Compound  Space group  Case  Method  Result
C  #227  S-C pair (S_C–Cᵢ), charge +1, spin 1/2, about C1 symmetry, nucleus: C with 3 C at 1.43 to 1.53 Å and 1 S at 1.65 Å, 2.19 Å from the atom with the most spin  DFT-HSE06  isotropic HFCC for ¹³C 55.5 MHz; b(¹³C) (where A∥ = a + 2b) 4.89 MHz; net unpaired spin inside the atomic Voronoi polyhedron 0.039 electrons; s-projected spin magnetization within the atom's PAW sphere 0.008 electrons; p-orbital spin population in the atom's PAW sphere 0.021 electrons
4H-SiC  -  Al-B pair (Al_Si–B_Si), 4H polytype, charge -1, spin 1/2, on the hexagonal site of Si and the quasi-cubic site of Si, about Cs symmetry, nucleus: C with 3 Si at 1.86 Å, with the most spin  DD-PBE0 on HSE06 geometries  isotropic HFCC for ¹³C 79.4 MHz; b(¹³C) (where A∥ = a + 2b) 53.1 MHz; net unpaired spin inside the atomic Voronoi polyhedron 0.589 electrons
BN  F-43m  C on B's site next to a vacancy of N, charge +1, spin 1/2, about C3v symmetry, nucleus: C with 3 N at 1.47 Å, part of the defect and with the most spin  DFT-HSE06  isotropic HFCC for ¹³C 399 MHz; b(¹³C) (where A∥ = a + 2b) 63.1 MHz; net unpaired spin inside the atomic Voronoi polyhedron 0.560 electrons; s-projected spin magnetization within the atom's PAW sphere 0.063 electrons; p-orbital spin population in the atom's PAW sphere 0.335 electrons
monoclinic ZrO2  P21/c  C on O's site next to Mg on Zr's site, charge 0, spin 1, on the O site with 3 Zr at a mean 2.09 Å, about C1 symmetry, nucleus: C with 1 O at 1.32 Å, 3 Zr at 2.36 to 2.71 Å and 1 Mg at 2.40 Å, part of the defect and with the most spin  PBEsol on HSE06 geometries  isotropic HFCC for ¹³C 39.7 MHz; b(¹³C) (where A∥ = a + 2b) -26.8 MHz; net unpaired spin inside the atomic Voronoi polyhedron 1.087 electrons
wurtzite AlN  #186  C-C pair (C_N–C_N), charge -1, spin 1/2, about Cs symmetry, nucleus: C with 4 Al at 1.91 to 1.97 Å, part of the defect and with the most spin  DFT-HSE06  isotropic HFCC for ¹³C 36.9 MHz; b(¹³C) (where A∥ = a + 2b) 36.6 MHz; net unpaired spin inside the atomic Voronoi polyhedron 0.385 electrons; s-projected spin magnetization within the atom's PAW sphere 0.012 electrons; p-orbital spin population in the atom's PAW sphere 0.209 electrons